Computed values

Calculations on the (0001) surface plane of Zr3Ru4In in R-3m with r2SCAN yield a work function of 4.31 eV.